Calculated properties

| Formula | System | Theory | Remark | Log10 of the uptake rate on TiN(100) over that on Si3N4 (150 °C) | Log10 of the uptake rate on TiN(100) over that on Si3N4 (250 °C) | Log10 of the uptake rate on TiN(100) over that on Si3N4 (350 °C) |
|---|---|---|---|---|---|---|
| clean TiN(100) vs. amorphous Si3N4 (4.3 NH2/nm², 4.3 NH/nm²) | initial uptake of ZrCl4 with no inhibitor, precursor pressure of 10 Pa | transition-state theory on rev-vdW-DF2//r2SCAN+rVV10 (no better than guessing on published processes) | this method missed its lab check on sticking probabilities; first steps on ideal surfaces, not a film's selectivity; one patch of a glass that a learned potential made; the slab has a lower form; this approach missed its lab check on selectivity; uptake on Si3N4 may be too high; uptake on TiN(100) may be too high | 0.0 | 0.0 | 0.1 |